Computed values

Calculations on TlInS2 (R-3m) with RPBE yield a mean electron mass of 0.27 electron masses.
With DFT (PBE), we obtain for Y3In5N8 (Cmm2) a mean electron mass of 0.17 electron masses.
Calculations on SiO2 (Fddd) (+1% biaxial strain parallel to (001)) with DFT (PBEsol) yield a mean electron mass of 0.52 electron masses. When SiO2 (amorphous) is measured, the electron mass is 0.5 m_e (film, tunnelling effective mass, thermally grown thin oxide, Fowler-Nordheim tunnelling).
With WC, we obtain for LaScO3 (P2/m) a mean electron mass of 1.29 electron masses.
Calculations on elpasolite Na2LiAlH6 (uniaxial strain ∥ [110]: -1%) with DFT (PBE) (remark: doubtful) yield a mean electron mass of 0.55 electron masses.
With DFT (PBEsol), we obtain for MgCd2ZnO4 (Pm) a mean electron mass of 0.14 electron masses.
With DFT (PBE), we obtain for TiSiO4 (Pnc2) a mean electron mass of 2.31 electron masses.
With MS2, we obtain for NaLaHfSnO6 (I-4) (ε = +1.6% along [110], all other strain components zero) a mean electron mass of 0.58 electron masses.
Calculations on CdZn4Te5 (I-4m2) with DFT (PBE) yield a mean electron mass of 0.09 electron masses.
With DFT (PBEsol), we obtain for Ga2Al3As4Sb (R3m) (remark: doubtful: the gap is so narrow that the bands may be inverted) a mean electron mass of 0.05 electron masses.
With DFT (r2SCAN), we obtain for HfWO5 (C2) (+2.4% biaxial strain in the (100) plane) a mean electron mass of 2.28 electron masses.
Calculations on MgNiO2 (Fd-3m) with PW91 yield a mean electron mass of 1.23 electron masses.
With PW91, we obtain for Ga5AlAs6 (P3m1) a mean electron mass of 0.04 electron masses.
With DFT-LDA, we obtain for CdSn2ZnO4 (P4mm) (lattice fixed to that of MgSn2ZnO4) a mean electron mass of 0.37 electron masses.
With DFT (PBE), we obtain for Zr2GeSiO8 (Cmm2) (lattice fixed to that of Zr2TiSiO8) a mean electron mass of 0.71 electron masses.
Calculations on Pb2HfZrO6 (Fm-3m) with DFT (PBEsol) yield a mean electron mass of 0.27 electron masses.
Calculations on AlB5N6 (R32) with GFN1-xTB (tight binding) yield a mean electron mass of 1.25 electron masses.
Calculations on BaSrZr2O6 (Amm2) with AM05 yield a mean electron mass of 0.53 electron masses.
Calculations on BiCuSeO (P4/nmm) (-3% biaxial strain parallel to (110)) with DFT (PBEsol) (remark: doubtful: the gap is so narrow that the bands may be inverted) yield a mean electron mass of 0.16 electron masses.
Calculations on NaCl-type CsI (+3% biaxial strain parallel to (001)) with PBE+D3(BJ)+SOC yield a mean electron mass of 0.34 electron masses. Experimentally, unstrained CsI (CsCl type, Pm-3m) has an electron mass of 0.96 m_e (polaron mass).
With DFT (PBEsol), we obtain for ZrOS (P213) (+1.5% biaxial strain in the (001) plane) a mean electron mass of 0.95 electron masses.
Calculations on GaAl2N3 (P3m1) (-1% biaxial strain in the (0001) plane) with DFT-LDA yield a mean electron mass of 0.30 electron masses.
Calculations on CuGaAsCl (I212121) with DFT (r2SCAN) yield a mean electron mass of 0.12 electron masses.
With DFT (PBEsol), we obtain for Ca3SiSe (Imma) ((001) biaxial strain, ε_∥ = -3%, ε_⊥ = 0) a mean electron mass of 0.54 electron masses.